First-principles data

H_i near the a-Al2O3/a-InGaZn4O7 interface, 4.4 Å into the amorphous InGaZn4O7 from interface 2, bonded to 1 O at charge +1, bonded to 1 In + 1 Zn at charge -1
functional: r²SCAN
remark: one site in one model; shallow levels aren't counted
stable charge q between the valence and conduction band edges of a-InGaZn4O7: 1 e

missing O atom with 2 F atoms added, near the boundary of amorphous HfO2 on amorphous InGaZn4O7, 1.8 Å into the amorphous HfO2 from interface 1
functional: HISS
remark: one site in one model; shallow levels aren't counted
stable charge q between the valence and conduction band edges of a-InGaZn4O7: 0.00 e